First-principles data

KTiW₃Si₈N₁₆ (P6̄m2)
functional: r²SCAN+rVV10
bulk modulus B_0: 106 GPa

NaTaS₂ (P6̄m2)
functional: r²SCAN
bulk modulus B_0: 87 GPa